Computed values

Within WC, WO$_2$ [I4$_1$/amd, tetragonal] is found to have a near-Fermi-level density of states (DOS, window half-width ≈ 0.2 eV) of 0.280 states/eV per atom and a relative energy (rutile phase = 0) of 109.9 meV/atom. CuPtW$_2$Nb$_4$ [R$\bar{3}$m, rhombohedral] was studied in rMS-RPBEl, where its near-Fermi-level density of states (DOS, window half-width ≈ 0.2 eV) equals 0.998 states/eV per atom. Within PBEsol, ScSb [Pm$\bar{3}$m, cubic] is found to have a near-Fermi-level density of states (DOS, window half-width ≈ 0.2 eV) of 1.341 states/eV per atom and a Fermi velocity averaged over the Fermi surface of 3.082 10⁵ m/s. Within r²SCAN, PdCu2Zn2 [R-3m] (on the lattice of PdAu2Zn2) is found to have a near-Fermi-level density of states (DOS, window half-width ≈ 0.2 eV) of 0.265 states/eV per atom. Within MS-B86bl, eta-Sn$_4$Au [Ccce, orthorhombic] (+3.6% strain along the [100] axis, no transverse cell relaxation) is found to have a near-Fermi-level density of states (DOS, window half-width ≈ 0.2 eV) of 0.480 states/eV per atom. Within HSE12s+SOC, AuPd$_2$Pt [P4/mmm, tetragonal] (+3% biaxial strain parallel to (001), zero out-of-plane strain) is found to have a near-Fermi-level density of states (DOS, window half-width ≈ 0.2 eV) of 0.894 states/eV per atom, a Fermi velocity averaged over the Fermi surface of 3.560 10⁵ m/s, an E$_{strained}$ − E$_{unstrained}$ of 30.38 meV/atom and an average in-plane stress (tensile positive) of 9.505 GPa. AlB$_2$ [P6/mmm, hexagonal] (-2% [1$\bar{1}$00] uniaxial strain) was studied in HSE06, where its near-Fermi-level density of states (DOS, window half-width ≈ 0.2 eV) equals 0.107 states/eV per atom, its E$_{strained}$ − E$_{unstrained}$ equals 5.954 meV/atom and its axial stress under uniaxial loading (tensile positive) equals -11.41 GPa. Mn$_5$Ti$_4$Y [P4/mmm, tetragonal] was studied in r²SCAN (remark: doubtful), where its near-Fermi-level density of states (DOS, window half-width ≈ 0.2 eV) equals 0.897 states/eV per atom, its spin polarization near the Fermi level equals -58.58 % and its largest local spin magnetic moment μ$_{spin}$ equals 2.995 μB. Within SG4, In$_3$AsSb$_2$ [Cm, monoclinic] is found to have a near-Fermi-level density of states (DOS, window half-width ≈ 0.2 eV) of 0.407 states/eV per atom. Ni$_5$Mn$_3$ [Cmmm, orthorhombic] (+2% [010] uniaxial strain) was studied in LDA, where its near-Fermi-level density of states (DOS, window half-width ≈ 0.2 eV) equals 0.952 states/eV per atom, its spin polarization near the Fermi level equals 24.97 % and its largest local spin magnetic moment μ$_{spin}$ equals 3.265 μB. Cr$_2$WV$_2$ [R$\bar{3}$m, rhombohedral] was studied in PBEsol, where its near-Fermi-level density of states (DOS, window half-width ≈ 0.2 eV) equals 0.584 states/eV per atom, its G$_H$ equals 93.99 GPa, its modulus of elasticity (Hill average) equals 250.8 GPa, its C$_{11}$ equals 372.9 GPa, its C$_{12}$ equals 177.3 GPa and its C$_{13}$ equals 207.2 GPa. Within HISS, NbNiSi3 [Cmmm] (-1.6% uniaxial strain along [001]) is found to have a near-Fermi-level density of states (DOS, window half-width ≈ 0.2 eV) of 0.392 states/eV per atom, an E$_{strained}$ − E$_{unstrained}$ of 2.758 meV/atom and an axial stress under uniaxial loading (tensile positive) of -3.824 GPa.